Q: What does GGA-PBEsol give for a neutral Cu vacancy (next to 3 Ca, 3 Cu and 4 Ga) in triclinic Ca₃Cu₈Ga₃ (P1̄, #2) (supercell size: 28 atoms, reference: pure elements)?
A: The energy of formation is 0.77 eV.

Task: estimate the MGGAC result for a substitutional Ag impurity at the Pd site in tetragonal Nb₂Pd (P4/nmm, #129) (site fraction 1/8).
Answer: density of states within about 0.4 eV of the Fermi energy 0.794 states/eV per atom